Within SevenNet-l3i5 (machine-learned potential), TiCrNi2Sb2 [R3m] is found to have an elastic constant C44 of 51.82 GPa and a highest zone-centre vibration of the computed cell of 225.3 cm⁻¹.

Ag2Cu2NiPdSn2 [Pm] (2 + 2 superlattice) was studied in DFT (PBEsol), where its formation energy equals -0.08 eV per atom.

Within PET-OMat-S (machine-learned potential), hexagonal yttrium nickelate [P6_3/mmc] is found to have a volume of 12.5 Å³ per atom.

Within r2SCAN meta-GGA, trigonal ordered PtS0.75SeTe0.25 [P3m1] (remark: doubtful: it includes the strain energy of another functional's geometry) is found to have a formation energy of 0.06 eV per atom.

Within DFT (PBE), Ti4Ag2LiCu [P4mm] (1 + 1 superlattice) is found to have a volume of 16.7 Å³ per atom.

Ag2AlInTe4 [I-4] (1 + 1 superlattice) was studied in DFT-LDA, where its hole mass (harmonic mean over directions) equals 0.154 m_e and its highest zone-centre vibration of the computed cell equals 301.0 cm⁻¹.

Within PBE+D3(BJ), a sheet of WS2 is found to have an ionization energy of 5.69 eV.

tetragonal CeCu2SiGe [I4mm] was studied in DFT-LDA, where its density of states within about 0.4 eV of the Fermi level equals 1.179 states/eV per atom, its spin polarisation near the Fermi level equals 40.51 % and its largest spin moment on one atom equals 0.412 μB.